Calculated properties

Crystal & Symmetry & Case & Theory & Remark & Result \\
\hline
O-deficient site (V_O) with added H close to the a-SiO$_2$/a-InGaZnO$_4$ interface & - & 3.3 Å into the amorphous InGaZnO4 from interface 1 & HSE06 & one site in one model; the passivant doesn't stay bonded at the defect; its depth differs with its charge & net spin polarization N↑ − N↓ in charge state +3 0.00 μB; shortest bond distance from the H atom, to a neighbouring O, charge state +3 0.971 Å; net atomic charge on the H atom from IAO population analysis, charge state +3 0.41 e \\
F at the 70° (10 $\bar{6}$ $\bar{4}$ 1)/(8 $\bar{6}$ $\bar{2}$ $\bar{9}$) asymmetric GB in hcp Ru & - & lowest arrangement found, 1.99 solute atoms per nm² & r2SCAN & the solute changed the boundary's structure & shortest fluorine-ruthenium distance 2.06 Å; ⟨q$_{Bader}$⟩ of solute F -0.69 e; avg. Voronoi volume (F solutes) 15.5 Å³ \\
4H-SiC & - & carbon-on-silicon antisite paired with interstitial hydrogen (C$_{Si}$–H$_{i}$), 4H polytype, charge 0, spin 1/2, on the hexagonal site of Si, about Cs symmetry, nucleus: H with 1 C at 1.09 Å, part of the defect, 1.65 Å from the atom with the most spin & DD-PBE0 on HSE06 geometries & - & isotropic ¹H HFCC a$_{iso}$ -24.7 MHz; T(¹H) (A∥ = A$_{iso}$ + 2T) 22.1 MHz; atomic spin population (Voronoi partitioning) 0.053 electrons \\
amorphous InGaZnO4 (cooled at 3 K/ps) & - & Ga atom (bonded to 4 O; 3.43 Å from the defect) at an O vacancy holding one H (charge +1; as H on metal; the missing O was bonded to 2 In and 1 Ga; nearest metals Ga at 1.8 Å, In at 2.0 Å, In at 2.4 Å, Zn at 3.2 Å and Zn at 3.3 Å) & HSE06 on r2SCAN geometries & such values missed their lab check; a learned potential made the glass; the sign means little, as η is near 1 & ⁷¹Ga quadrupolar coupling constant C_Q 17.3 MHz \\
bilayer of α-In2Se3-type Ga2Se3 (fourfold side down) on α-In2Se3-type Ga2Se3 (fourfold side up) in AcBbA BaAcB stacking & - & sites lettered from the bottom, anions in capitals & HSE06 on r2SCAN+rVV10 geometries & not checked against measurements & calculated energy band gap 1.67 eV \\
ZrSiO4 & I41/amd & N on O's site, charge 0, spin 1/2, about Cs symmetry, nucleus: Zr with 7 O at 2.13 to 2.33 Å and 1 N at 2.28 Å, 2.28 Å from the atom with the most spin & r2SCAN on HSE06 geometries & the isotropic part is numerically unsure by about 3 MHz; the isotropic part lacks core polarization; in a test radical the isotropic part was over 25% off the all-electron value & isotropic component of the ⁹¹Zr hyperfine tensor 9.59 MHz \\
TiN(100) (clean surface) & - & C atom (bonded to 3 H and N; one of 2 alike) of intact adsorbed HNMe2, coverage 0.86 per nm² & PBEsol ΔSCF on r2SCAN+rVV10 geometries & its lab check passed, but had no case like this; the hole is probably overscreened in this small cell & C 1s core-level binding energy (CLBE, Fermi-level reference, aligned to one measured peak) 286.97 eV \\
unmodified WO$_3$(001) in the monoclinic phase & - & ordered monolayer of the thiol C12H26S (R-SH → RS* + H*, R = dodecyl, H* on a surface anion), 3.69 molecules per nm², 2 per cell & rev-vdW-DF2 & not checked against measurements; protons moved, so the layer isn't quite the equation's product & energy change per molecule on reaction of the gas with the uncoated surface (negative if energy is released) -1.84 eV; reaction energy per unit area relative to the uncoated surface and gas-phase molecules (negative = favorable) -6.8 eV/nm² \\
gas-phase silylation reaction Nb(N(CH$_3$)$_2$)5 + SiH$_4$ → Nb(N(CH$_3$)$_2$)4(SiH$_3$) + HN(CH$_3$)$_2$ & - & - & transition-state theory with Eckart tunneling on PBE0-D3(BJ)//ωB97X-D3(BJ) & not checked against measurements & log10(k$_∞$/cm³ molecule⁻¹ s⁻¹) at 100 °C -28.9; log10(k$_∞$/cm³ molecule⁻¹ s⁻¹) at 200 °C -25.8; log10(k$_∞$/cm³ molecule⁻¹ s⁻¹) at 300 °C -23.6; log10(k$_∞$/cm³ molecule⁻¹ s⁻¹) at 400 °C -22.1 \\
interstitial H at the coincidence interface of C54 TiSi2(001) with Ru(0001) & - & most stable interstitial site, one solute atom per 0.79 nm², matched at 1:3 surface cells, rotated by 29.9°, Ru strained by 2% and 1.4%, with a the shortest axis and c the longest & r2SCAN & not checked against measurements; an idealized interface, with no sites tried inside the Ru & ΔE$_{seg}$ (bulk interstitial reference in TiSi$_2$, negative = segregation favored) -0.10 eV \\
the first intermediate in the aqueous oxidation of the Ge-Si bond of GeH(SiH3)(OH)-SiH3 (a cluster model of SiGe) by H2O2 & - & 3 further explicit waters, etchant at 1 mol/L, multistep oxidation; at this point: with the bond whole & ωB97M-V/SMD//B3LYP-D4 & - & bond order (Wiberg) of the Ge–Si linkage to the departing fragment 0.34; IAO charge on the central Ge atom 0.12 e; net atomic charge of the leaving Si from IAO population analysis 0.87 e \\
gas-phase reaction Ge(NMe2)3 → Ge(NMe2)2 + NMe2 & - & - & a collision-limit estimate on ωB97M(2)//PBE0-D3(BJ) & not checked against measurements & log₁₀ of the upper-bound high-pressure-limit rate coefficient in s⁻¹ at 200 °C 7.9; log₁₀ of the upper-bound high-pressure-limit rate coefficient in s⁻¹ at 300 °C 9.9; log₁₀ of the upper-bound high-pressure-limit rate coefficient in s⁻¹ at 400 °C 11.2 \\
β-Si3N4(0001) with 6.0 NH2 and 6.0 NH per nm² & - & In atom (in CH5InN; bonded to N and C, and to 3 N of the surface) of the adsorbed product of the step N-InMe2* + NH3 → N-InMe(NH2)* + CH4 (earlier: InMe3 binds at N-H and loses Me as CH4), coverage 0.67 per nm² & r2SCAN on r2SCAN+rVV10 geometries & the product may have lower forms & net Bader charge of the indium atom in the ground state 1.57 e; Bader charge of In with the core hole (hole charge included) 1.95 e; gain in QTAIM electron population of the adsorbate due to the core hole (exaggerates the charge transfer) 0.35 \\
gas-phase ion-pair formation e⁻ + nPrSH → CH2CH2SH⁺ (rearranged) + CH3⁻ + e⁻ & - & parent molecule: 1-propanethiol & ωB97M-V//ωB97X-D3(BJ) & not checked against measurements & thermochemical threshold at 0 K 10.35 eV \\
monoclinic ZrO$_2$ & P2$_1$/c, No. 14 & mercury at the zirconium position (HgZr), net spin 1 μB at charge +1 and 0 μB at charge 0, in a metastable form at charge +1 & HISS & the host also self-traps holes; such values missed their lab check & vertical emission energy for radiative hole capture at charge state 0 0.34 eV; Franck-Condon photoionization energy for hole release from charge +1 2.46 eV \\
Al(C$_2$H$_5$)* + H* → Al* + C$_2$H$_6$* on Al/Co-terminated CoAl(110) & - & - & RPBE//rev-vdW-DF2 & this method puts whole depositions too far uphill & reaction energy with each species adsorbed separately 0.89 eV \\